{"compound": "Pb3La5Se", "space_group": "P63/mcm, no. 193", "system": "neutral carbon interstitial defect, calculated in a cell of 36 atoms", "method": "HISS", "DOS within ~0.4 eV of E_F [states/eV per atom]": 0.391}
{"compound": "HfIn2O5", "space_group": "Cmcm, no. 63", "method": "MACE-MPA-0+D3(BJ) (machine-learned potential)", "average volume per atom [A^3/atom]": 14.5}
{"compound": "AgLa2Si(010) surface", "space_group": "P21/m, no. 11", "system": "4.4 Å thick", "method": "r2SCAN+rVV10", "DOS within ~0.2 eV of E_F [states/eV per atom]": 0.677}
{"compound": "yttrium disulfide(010) surface", "space_group": "C2/m, no. 12", "system": "6.4 Å thick", "method": "PBEsol", "conduction band minimum below the vacuum level [eV]": 3.11}
{"compound": "Zr5C3N2", "space_group": "R-3m", "system": "neutral H interstitial, 40-atom cell", "method": "OFR2", "DOS within ~0.4 eV of E_F [states/eV per atom]": 0.239}
{"compound": "InScSe2(11-20) surface", "space_group": "R3m, no. 160", "system": "7.6 Å thick", "method": "HISS+SOC", "remark": "doubtful: it includes the strain energy of another functional's geometry", "specific surface energy [J m⁻²]": 0.47}
{"compound": "NbSr2N3(001) surface", "space_group": "C2/c, no. 15", "system": "18.7 Å thick", "method": "HSE06", "computed electronic band gap [eV]": 2.83}
{"compound": "KCsTe3", "space_group": "Cmc21, no. 36", "method": "PET-OMAD-S (machine-learned potential)", "Debye temperature from elastic constants [K]": 128.5}